Computed values

Rh3Ir [P6_3/mmc, no. 194] (with the lattice vectors of Rh3Co) was studied in r²SCAN-L, where its density of states within about 0.2 eV of the Fermi level equals 1.386 states/eV per atom. Within PBEsol, Cu2ZnTiS4 [Pmn2_1, no. 31] (remark: doubtful) is found to have a mean electron effective mass of 1.52 electron masses. Li4Ba2SrCaBi4 [C2/m] was studied in HSE06, where its formation energy equals -1.0 eV per atom. SbN9 [R-3, no. 148] (P = 0.5 GPa) was studied in HSE06+D3, where its computed smallest direct gap equals 3.847 eV and its median energy of the optical transitions equals 7.092 eV. Within r2SCAN, CoCu3 [Cmcm, no. 63] (parallel (FM) spin order) (remark: doubtful) is found to have a net magnetic moment of 0.5 μB per atom. Within PBEsol, AgAu2CuIn2 [P3m1, no. 156] (with the lattice vectors of NiAu2CuIn2) is found to have a mean distance to the nearest neighbour of 2.715 Å and a mean distance from the Ag site to its 11 nearest neighbours of 2.854 Å. Within PBEsol, Y2Ag2MgGa2 [P-1, no. 2] (atomic ordering with P-1 symmetry) is found to have a formation energy of -0.4 eV per atom. Within PBEsol, Zr2Ta3NbN2 [P4mm, no. 99] (biaxial ε∥ = +0.8%, (001) plane) is found to have a density of states within about 0.2 eV of the Fermi level of 0.612 states/eV per atom, an energy relative to the unstrained cell of 1.929 meV/atom and a mean in-plane stress, positive in tension of 2.581 GPa. CH4N2Se [Pnma, no. 62] was studied in rVV10, where its hole mass (harmonic mean over directions) equals 1.076 m_e. Within vdW-DF2, Ir4AgCu [Amm2, no. 38] (uniaxially strained by +2.4% along [010]) is found to have a density of states within about 0.2 eV of the Fermi level of 1.284 states/eV per atom. chalcopyrite silver indium sulfide (biaxial ε∥ = +2.25%, (001) plane) was studied in HSE06, where its computed band gap equals 1.5 eV. Measurements on unstrained AgInS2 (chalcopyrite, I-42d) find a band gap of 1.9 eV (direct, at unspecified low temperature, electroreflectance). Within BEEF-vdW, YPtAlGe [Cmcm, no. 63] (biaxial ε∥ = -4.5%, (001) plane) is found to have a volume of 19 Å³ per atom. Within r²SCAN+D3(BJ), In5Ga3Te8 [P3m1, no. 156] is found to have a mean electron effective mass of 0.28 electron masses. Within TASK, SrPdCuZn [R3m] is found to have a density of states within about 0.2 eV of the Fermi level of 0.320 states/eV per atom and a mean Fermi velocity of 7.676 10⁵ m/s. Within r2SCAN, CoPd2CuSn4 [P3m1, no. 156] is found to have a volume of 19 Å³ per atom. In4Ga3AlAs8 [P-4m2, no. 115] (uniaxially strained by -3% along [110]) was studied in HSE06, where its computed smallest direct gap equals 0.809 eV, its energy relative to the unstrained cell equals 4.943 meV/atom and its uniaxial stress, positive in tension equals -1.952 GPa. Sn2S3Se [P3m1, no. 156] was studied in r²SCAN+D3(BJ), where its volume equals 24 Å³ per atom. Within WC, BaCo2Ge2 [I4/mmm, no. 139] is found to have a computed band gap of 0.0 eV. Within AM05, Lu2SSe2 [Immm, no. 71] is found to have a computed smallest direct gap of 1.365 eV. HT-TiPtGe [Pnma, no. 62] (under +3% shear between [001] and [100]) was studied in TM, where its computed band gap equals 0.0 eV. Within LDA, VRe [Imma, no. 74] is found to have a volume of 13 Å³ per atom. NbV2CrN4 [Cmmm, no. 65] was studied in PBEsol, where its net magnetic moment equals 0.2 μB per atom. Within WC, PbHgTe2 [P4/mmm, no. 123] (remark: doubtful: it includes the strain energy of another functional's geometry) is found to have a formation energy of 0.0 eV per atom. Within r²SCAN+D3(BJ), Ta2WS2Se4 [P3m1] is found to have a lattice constant a of 3.353 Å, a lattice constant c of 19.67 Å, a density of 8.029 g/cm³ and a mean distance to the nearest neighbour of 2.531 Å. Within HSE06+D3, Sb2Se2Te [R-3m, no. 166] (uniaxially strained by +2% along [11-20]) is found to have a computed smallest direct gap of 0.827 eV, an energy relative to the unstrained cell of 2.407 meV/atom and a uniaxial stress, positive in tension of 1.246 GPa. YSbO4 [I4_1/amd, no. 141] was studied in HSE06 (remark: doubtful: it includes the strain energy of another functional's geometry), where its formation energy equals -2.3 eV per atom. Li3BrI2 [Imm2, no. 44] was studied in LDA (remark: without LO-TO splitting), where its highest zone-center phonon frequency equals 366 cm⁻¹. In4Al2N3As3 [P3m1, no. 156] (P = 1.5 GPa) was studied in PET-MAD-S 1.6 (machine-learned potential), where its volume equals 19 Å³ per atom. Within PBEsol, In5P2As3 [I-4m2, no. 119] is found to have a volume of 27 Å³ per atom. RbFeGaF6 [P312] (+3.6% shear strain between [0001] and [1-100]) was studied in mTASK, where its net magnetic moment equals 0.4 μB per atom. L12 ScPd3 was studied in PBEsol, where its density of states within about 0.4 eV of the Fermi level equals 0.698 states/eV per atom. Zr4Fe7Ge6 [Im-3m, no. 229] ((001)-plane biaxial strain: +4.5%, cell clamped out of plane) was studied in PBEsol (remark: doubtful), where its computed band gap equals 0.0 eV.